NiSn4 (I4/mmm, No. 139), +2.4% biaxial strain in (001), no Poisson relaxation by PBEsol (remark: without LO-TO splitting) -> top optical phonon 157 cm⁻¹
Ga4Al3PAs6 (R3m, No. 160), +3% [0001] uniaxial strain by PBEsol -> volume 23 Å³ per atom
MgPd2Zn3 (P6/mmm) by HSEsol -> lowest optical phonon at the zone centre (negative if imaginary) 30.74 cm⁻¹
B2 AuMg, (001) biaxial strain, ε = +1.5% by WC (remark: without LO-TO splitting) -> top optical phonon 213 cm⁻¹
NiCN2 (R-3m), -1.5% biaxial strain in the (0001) plane by HSE06 -> highest zone-centre vibration of the computed cell 2273 cm⁻¹, largest spin moment on one atom 1.648 μB, energy relative to the unstrained cell 2.946 meV/atom, mean in-plane stress, positive in tension -3.203 GPa
LT-TiPtGe, (110) biaxial strain, ε = -1.5% by mBEEF -> energy relative to the unstrained cell 5.384 meV/atom, mean in-plane stress, positive in tension -3.777 GPa
Au2InAg2Sb (P-4m2, No. 115) by PET-OMAD-S (machine-learned potential) -> volume 22 Å³ per atom
TaTe2H (R3m, No. 160) by LDA -> mean electron mass 0.38 electron masses
NiAlGe (F-43m, No. 216), under 8 GPa by N12 (remark: without LO-TO splitting) -> top optical phonon 326 cm⁻¹
TiAg (Pmma, No. 51), +2.4% biaxial strain in (010), no Poisson relaxation by HSE06 -> density of states within about 0.2 eV of the Fermi level 0.619 states/eV per atom, spin polarisation near the Fermi level -4.41 %, largest spin moment on one atom 1.344 μB, mean in-plane stress, positive in tension 5.325 GPa
BeSn2ZnTe4 (C2/m, No. 12) by HSE06 (remark: doubtful: it includes the strain energy of another functional's geometry) -> energy of formation -0.1 eV per atom
Mg3CdO4 (P4/mmm) by r²SCAN (remark: without LO-TO splitting) -> top optical phonon 629 cm⁻¹
Mg2TiAl (P4/mmm, No. 123) by LDA -> density of states within about 0.2 eV of the Fermi level 0.536 states/eV per atom, mean Fermi velocity 3.980 10⁵ m/s
Sr2TiSnO6 (C2/m, No. 12) by HSE06 -> lattice constant a 9.702 Å, lattice constant b 5.608 Å, lattice constant c 5.634 Å, density 5.821 g/cm³, mean distance to the nearest neighbour 2.079 Å, β of the conventional cell 125.4 °
In2NP (P3m1, No. 156) by r²SCAN -> computed band gap 0.0 eV
HfV2PtS8 (C2/m, No. 12) by vdW-DF-cx (remark: doubtful: it includes the strain energy of another functional's geometry) -> energy of formation -1.0 eV per atom